{"formula": "monoclinic LiNb2O5", "sg": "No. 12", "xc": "HSE06, of the electrons alone, at long wavelengths", "refractive index anisotropy (Δn)": 0.287, "real part of the refractive index": 2.260}
{"formula": "tetragonal ZnIn2SnP4", "sg": "No. 82", "xc": "r²SCAN, of the electrons alone, at long wavelengths", "refractive index anisotropy (Δn)": 0.006, "real part of the refractive index": 3.185}